Q: What does r²SCAN give for ScAg2Zn10 [Fmmm]?
A: The unscreened plasma energy of free electrons is 5.82 eV, the least unscreened plasma energy over polarisations is 5.50 eV, the lowest plasmon is 11.19 eV, the plasmonic quality −ε1/ε2 at 633 nm is 0.36, the sunlight absorbed by an opaque piece is 30 % and the daylight through a 10 nm film is 21 %.

Task: estimate the r²SCAN result for Pd4InSn12 [Im-3].
Answer: unscreened plasma energy of free electrons 3.48 eV, lowest plasmon 13.12 eV, plasmonic quality −ε1/ε2 at 633 nm 0.61, sunlight absorbed by an opaque piece 26 %, daylight through a 10 nm film 16 % and mean interband ε2 from 800 to 2500 nm 80